Calculated properties

r2SCAN+rVV10 with HSE06 band edges gives the Ti2AlN(0001) [P6_3/mmc]/BiVO4(001) [Pbcn] interface (remark: this method failed a lab check: a barrier's change between two metals on one substrate) an n-type barrier height of 0.570 eV and a p-type barrier height of 2.98 eV.

r2SCAN+rVV10 with HSE06 band edges predicts that the MnBi(10-10) [P6_3/mmc]/Al4C3(0001) [R-3m] interface (remark: this method failed a lab check: a barrier's change between two metals on one substrate) has an n-type barrier height of 1.44 eV and a p-type barrier height of 0.699 eV.

r2SCAN+rVV10 with HSE06 band edges gives the YMg(100) [Pm-3m]/ZrO2(110) [Pca2_1] interface (remark: this method failed a lab check: a barrier's change between two metals on one substrate) an n-type barrier height of 0.910 eV and a p-type barrier height of 4.59 eV.

r2SCAN predicts that SrInGe (#129) has a ΔH_f of -0.40 eV atom⁻¹.

r2SCAN+rVV10 predicts that a film of Ag(111) on W-ended WC(0001) has an ideal work of separation of 2.89 J/m^2, a work of adhesion (lesser of the work of separation and twice the metal surface energy) of 2.48 J/m^2, a contact angle (CA) of 0 ° and an interfacial spacing d of 2.50 angstrom.

r2SCAN+rVV10 with HSE06 band edges predicts that the FeNi3(111) [Pm-3m]/Sb2TeSe2(0001) [R3m] interface (remark: this method failed a lab check: a barrier's change between two metals on one substrate) has a p-type barrier height of 0.749 eV.

r2SCAN+rVV10 with HSE06 band edges gives a film of Ni(111) on ZnGa2O4(001) an n-type barrier height of 1.17 eV.

r2SCAN+rVV10 predicts that SrNb2O6(010) [P2_1/c] covered by BaTiO3(11-20) [R3m] has an ideal work of separation of 2.07 J/m^2, a shortest interatomic distance across the interface of 1.93 angstrom and a dipole potential step across the interface of -0.0840 eV.